Calculations on Mn7SrN10 in Pc, no. 7 with DFT (r2SCAN) yield a mean atomic volume of 13 A^3/atom.
With DFT (r2SCAN), we obtain for Mo3W4V2 in P-3m1, no. 164 a mean atomic volume of 15 A^3/atom.
With DFT (r2SCAN), we obtain for ZrNb2Al5 in I4/mmm (remark: metallic, and in good metals electrons carry most of the heat) a B/G of 1.70, a longitudinal sound velocity vL of 6.75 km s⁻¹, a transverse elastic wave velocity vt of 3.87 km s⁻¹, a Debye sound velocity vD of 4.30 km s⁻¹, a θD of 499 K and a κ_min of 1.2 W/(m·K).
Calculations on ZnPd2Zr3 in P4mm, no. 99 with DFT (r2SCAN) yield a hyperbolic spectral bandwidth Δ(ħω) of 0.00 eV and an average imaginary part of the interband relative permittivity (800–2500 nm) of 47.
With DFT (r2SCAN), we obtain for CuNiLaAs2 in I-4m2, no. 119 an average Bader charge of La of 1.56 e, an average Bader charge of Ni of -0.03 e, an average Bader charge of Cu of 0.13 e and an average Bader charge of As of -0.83 e.
Calculations on BiVO4 (bismuth orthovanadate) in C2/c, no. 15 with DFT (r2SCAN) yield a 2p-projected electron count per O site in the occupied bands of 4.8 and an oxygen 2p band centre (filled states only, valence band top at zero) of -2.05 eV.
Calculations on C22H10Cl4N2 in P-1, no. 2 with r2SCAN + spin-orbit coupling yield a r2SCAN-calculated gap including spin-orbit effects of 1.47 eV.
Calculations on Zr4Ru7As6 in Im-3m with DFT (r2SCAN) yield a C11 of 324 GPa, a C12 of 145 GPa and a C44 of 98.2 GPa.
With DFT (r2SCAN), we obtain for Na5Nd4Si4O16F in I-4 a mean atomic volume of 13 A^3/atom.
Calculations on ScY3Tl4S8 in R-3m, no. 166 with r2SCAN+rVV10 yield an average Bader charge of Tl of 0.62 e, an average Bader charge of Y of 2.01 e, an average Bader charge of Sc of 1.89 e and an average Bader charge of S of -1.30 e.
With DFT (r2SCAN), we obtain for CuNiNb in Immm, no. 71 a density of states at the Fermi level of 0.70 per eV per atom.
With DFT (r2SCAN), we obtain for Ga4In3Pd4 in Immm, no. 71 a density of states at the Fermi level of 0.35 per eV per atom.
With DFT (r2SCAN), we obtain for SnInPd4Sc2 in R-3m, no. 166 an ε1 at 633 nm of -4.8 and an ε2 at 633 nm of 7.7.
With DFT (r2SCAN), we obtain for GaNi4Y in P-6m2, no. 187 a heat of formation of -0.4 eV atom⁻¹.
With DFT (r2SCAN), we obtain for Mg5PdIn2 in I4/mmm an ε1 at 633 nm of -25 and an ε2 at 633 nm of 18.
Calculations on Ga4Mo in Im-3m, no. 229 with DFT (r2SCAN) yield a compression modulus of 99 GPa.